| Crystal | System | Theory | Remark | (+2/+1) charge transition level above the VBM of orthorhombic Hf₀.₅Zr₀.₅O₂ [eV] |
|---|---|---|---|---|
| an O vacancy near the interface of orthorhombic Hf0.5Zr0.5O2(100) on amorphous SiO2 | 1.8 Å into the orthorhombic Hf0.5Zr0.5O2 from interface 1, at a site bonded to 2 Hf + 1 Zr | TASK | one site in one model; one charge is only metastable; the defect moves or rebonds away from this site; the same calculation in HSE06 missed its lab check | 5.52 |